DFT results

Calculations on an O atom (bonded to 1 In, 1 Ga and 1 Zn; 2.92 Å from the defect) at an O vacancy holding two H (charge +2; as one H on metal and a hydroxyl; the missing O was bonded to 2 Ga and 1 Zn; nearest metals Ga at 1.7 Å, Zn at 2.1 Å, Ga at 2.9 Å, Ga at 3.1 Å and Zn at 3.3 Å) in amorphous oxide with a metal composition of In:Ga:Zn = 1:2:1 with HSE06 on r²SCAN geometries (remark: such values missed their lab check; a learned potential made the glass; includes a lasting rearrangement of the glass) yield a ¹⁷O QCC (C_Q) of 5.64 MHz. Calculations on a Ga atom (neighbours O at 1.82, 1.82, 1.89 and 1.93 Å; nearest metal Ga at 2.99 Å; 2.37 Å from the defect) at interstitial H (charge +1; as a hydroxyl; nearest metals Ga at 2.3 Å, Ga at 2.4 Å, Ga at 2.7 Å, Ga at 3.0 Å and Ga at 3.0 Å) in amorphous oxide with a metal composition of In:Ga:Zn = 1:4:1 with LAK on r²SCAN geometries (remark: such values missed their lab check; a learned potential made the glass) yield a C_Q (e²qQ/h) of ⁷¹Ga of -19.4 MHz and a η (EFG) of 0.51. With PBE0-D3(BJ)/SMD//B3LYP-D4, we obtain for the aqueous cleavage of the Mo-N bond of MoO2(OH)-NHMoO2OH (a cluster model of the oxidised surface of a nitride of Mo) by acid hydrolysis with H3O⁺ (3 further explicit waters, etchant at 1 mol/L, hydrolysis) (remark: this method missed its lab check; includes the metal's uptake of water; the metal may hold too few waters; forms with a further bridge, which can be much lower, were left out) a Gibbs free energy of association of the separated reactants into the reactant complex at 25 °C of 14.6 kJ mol⁻¹, a ΔG‡ (Mo–N cleavage, 25 °C, vs. separated reactants) of 38.4 kJ mol⁻¹ and a product-complex free energy at 25 °C, referenced to the free reactants of -48.2 kJ mol⁻¹. Calculations on the intermediate in the aqueous cleavage of the Si-H bond of Si(OSiH3)(SiH3)2-H (a cluster model of silicon's native oxide) by F⁻ with NH4⁺ (3 further explicit waters, etchant at 1 mol/L, its parts already together, associative path; at this point: adduct) with B3LYP-D4/C-PCM yield a Si–H(leaving group) distance of 1.492 Å, a Si–F bond distance (new bond) of 1.870 Å and a bond angle between the newly attached and departing groups of 87 °. With LDA, we obtain for a parallel GaSe bilayer along the AbbA BccB → AbbA CaaC sliding path (P_⊥ = 8 GPa, sites bottom → top, anions uppercase) (remark: the same calculation in r2SCAN+rVV10 missed its lab check) a Frenkel–Kontorova soliton width for a shear wall of 1.73 nm. Calculations on a complex of Y on the Hf site and Ta on the Hf site in monoclinic hafnia (charge -1, spin 1/2, about C1 symmetry, nucleus: Hf with 7 O at 2.06 to 2.25 Å, 3.43 Å from the atom with the most spin) with r²SCAN on HSE06 geometries (remark: hardly checked against measurements for such a metal; the isotropic part lacks core polarization) yield an isotropic component of the ¹⁷⁷Hf hyperfine tensor of 10.7 MHz and a ¹⁷⁷Hf anisotropic hyperfine parameter b (A∥ = a + 2b) of 0.41 MHz. With optB88-vdW on rev-vdW-DF2 geometries, we obtain for an ordered monolayer of the sulfonic acid C10H5F17O3S (R-SO3H → RSO3* + ½ H2, R = 1H,1H,2H,2H-perfluorodecyl) on clean Au(111) single-crystal surface (molecules packed at 2.29 per nm², 1 to a cell) (remark: not checked against measurements; noisy by about 0.05 eV; without the herringbone reconstruction) a Φ_bare of 5.47 eV. Calculations on a complex of a missing O atom and Ge on the Al site in alpha-aluminum oxide (total magnetic moment 1 μB for q = +2 and 0 μB for q = +1) with HISS (remark: one charge is never the lowest (negative U); this method missed its lab check) yield an E(2+/+) - E_VBM of 2.94 eV and an E_CBM - E(2+/+) of 6.51 eV.